DFT results

O-site F dopant in amorphous InGaZnO (In/Ga/Zn = 1/3/2), O site originally coordinated by Ga (1.89 Å) and three Zn (1.99, 1.99, 2.00 Å), E$_{F}$ at the CBM, referenced to ½F$_{2}$ and ½O$_{2}$ by HSE06 (relaxed in HSE06) (remark: a learned potential made the glass; not checked against measurements; one site in one model) => formation energy (charge +1) -0.48 eV
interstitial H near the interface of HfO2/SiO2 on Si(110), 2.7 Å into the amorphous SiO2 from interface 3, the second interface of SiO2 with HfO2, bonded to 1 O at charge +1, bonded to 2 Hf at charge -1, Fermi level at the VBM of Si, against H2 molecules by DFT (r2SCAN) (remark: one site in one model; not checked against measurements) => formation energy (charge 0) 2.25 eV
titanium(III) nitride (TiN) in No. 225, neutral missing N atom (VN) by PBEsol on r2SCAN geometries (remark: not checked against measurements) => formation energy (against N2) 2.77 eV
Rh(CH3C(O)CHC(CH2)O)(acac) adsorbed on Rh(111) precovered with 2.5 I per nm², 1.57 nm² cell, acac: acetylacetonate by r2SCAN+rVV10//rev-vdW-DF2 (remark: the same calculation in rev-vdW-DF2 missed its lab check on clean surfaces; the slab's lower magnetic state isn't used) => formation energy (against Rh(s), CH4(g), H2O(g) and H2(g)) 9.82 eV, change in adsorption energy from the clean surface (positive if weaker) 0.31 eV
CCHCHC(CC)CC* on Ru(10$\bar{1}$1) by rev-vdW-DF2 (remark: this method missed its lab check) => formation energy (against CH4(g) and H2(g)) 8.19 eV
cyclo[C(CH3)(SiCl)CHCHCHCH] adsorbed on Sc/Si-terminated ScSi(010) (axes c < a < b) by r2SCAN+rVV10//rev-vdW-DF2 (remark: the same calculation in rev-vdW-DF2 missed its lab check; some starts fell apart, so it may be short-lived) => formation energy (against CH4(g), SiH4(g), HCl(g) and H2(g)) 6.15 eV
SiClF$_{2}$* on TiSi$_{2}$(131) (C54 phase, Si/Ti termination, cell with a < b < c) by r2SCAN+rVV10//rev-vdW-DF2 (remark: the same calculation in rev-vdW-DF2 missed its lab check) => formation energy (against HF(g), SiH4(g), HCl(g) and H2(g)) -5.41 eV
CHCHN adsorbed on Al/Ni-terminated NiAl(110) by rev-vdW-DF2 (remark: this method missed its lab check) => formation energy (against CH4(g), NH3(g) and H2(g)) 2.80 eV
SiFCH3 adsorbed on Mo(110) by optB88-vdW//rev-vdW-DF2 (remark: the same calculation in rev-vdW-DF2 missed its lab check) => formation energy (against CH4(g), SiH4(g), HF(g) and H2(g)) -2.06 eV
O vacancy near the interface of Hf$_{0.5}$Zr$_{0.5}$O$_{2}$/SiO$_{2}$ on Si(001), 0.1 Å into the amorphous Hf0.5Zr0.5O2 from interface 3, the second interface of SiO2 with Hf0.5Zr0.5O2, at a site bonded to 1 Si + 1 Zr, Fermi level at the VBM of Si, against O2 molecules by DFT (r2SCAN) (remark: one site in one model; a lower structure may be missing; not checked against measurements) => formation energy (charge +2) 6.91 eV
oxygen vacancy in amorphous InGaZnO$_{4}$ (cooling rate 270 K/ps), mean over 5 sites with 1 In + 1 Ga + 1 Zn around the O site, Fermi level at the conduction band minimum, against ½O2 by hybrid DFT (HSE06) (remark: a learned potential made the glass; not checked against measurements) => formation energy (charge +2) 3.50 eV
Ta(HBr)(NH$_{2}$)Br on N-terminated ε-TaN(10$\bar{1}$1) by RPBE//rev-vdW-DF2 (remark: the same calculation in rev-vdW-DF2 missed its lab check) => formation energy (against Ta(s), HBr(g), NH3(g) and H2(g)) -2.42 eV
Si$_{2}$ adsorbate on the Al/Co-terminated CoAl(110) facet by r2SCAN+rVV10//rev-vdW-DF2 (remark: the same calculation in rev-vdW-DF2 missed its lab check; the slab's lower magnetic state isn't used) => formation energy (against SiH4(g) and H2(g)) -1.42 eV
O_i defect in amorphous In-Ga-Zn oxide, cation ratio In:Ga:Zn = 3:2:1, at a site where it rests at charge 0 as a peroxide ion, with O bonded to In at 2.35 Å, In at 2.38 Å, In at 2.44 Å, and O bonded to In at 2.13 Å, In at 2.17 Å, In at 2.43 Å, Fermi level at the conduction band minimum, against ½O2 by DD-PBE0 (remark: a learned potential made the glass; not checked against measurements, and a related check on crystals missed; one site in one model) => formation energy (charge 0) 1.20 eV, formation energy (charge -2) -1.64 eV
CCHCHC adsorbed on Ir(211) by r2SCAN+rVV10//rev-vdW-DF2 (remark: the same calculation in rev-vdW-DF2 missed its lab check) => formation energy (against CH4(g) and H2(g)) 4.06 eV
CH$_{3}$C(O)CHCCH adsorbate on the Al/Ir-terminated IrAl(110) facet by optB88-vdW//rev-vdW-DF2 (remark: the same calculation in rev-vdW-DF2 missed its lab check) => formation energy (against CH4(g), H2O(g) and H2(g)) 4.52 eV